ScInS3 (#141) | r2SCAN+rVV10, without spin-orbit coupling, at 300 K | density-of-states mass of the electrons: 0.99 mₑ | density-of-states mass of the holes: 5.65 mₑ
CuScTi9N9 (#2) | r²SCAN | volume: 10.1 Å³ per atom
MgV3O7 (Pnma) | r2SCAN+U | formation energy: -2.57 eV per atom
NiSeO4 (#63) | r2SCAN+U+rVV10 | elongation of the equilibrium shape: 1.01 | flatness of the equilibrium shape: 1.33 | share of the equilibrium shape on its main form of face: 42 % | mean surface energy of the equilibrium shape: 0.85 J/m² | formation energy of a 5 nm particle: -0.892 eV per atom | sphericity of the equilibrium shape: 0.92
MgAlBO4 (Pnma) | r²SCAN | energy of a vacancy of O in a face: 6.14 eV
C4H4O3N2 (#19) | r2SCAN+rVV10 | formation energy: -0.55 eV per atom
CaSnGeO5 (#15) | an optimally tuned hybrid (PBE-based) | tuned share of exact exchange at short range: 27.0 % | spread of the Wannier function that it's tuned on: 0.93 Å²
ZnGa2GeO6 (#146) | r²SCAN | volume: 9.8 Å³ per atom
Dy2ThGa4 (Immm) | r²SCAN | formation energy: -0.76 eV per atom
MgZnSeS (#156), Ti incorporated on the Zn sublattice (Ti_Zn) | the study of a defect in HSE06 (with r2SCAN's lattice and size correction) | defect's donor level by HSE06, below the conduction-band bottom: 1.37 eV | defect's deepest level by HSE06, from the nearer band edge: 1.37 eV
Zn3P2S8 (P-4n2) | r²SCAN | shear modulus: 22 GPa | Young's modulus: 57 GPa
(10-10) La3AgSnS7 surface (#173) | r2SCAN+rVV10 | ionization energy: 5.83 eV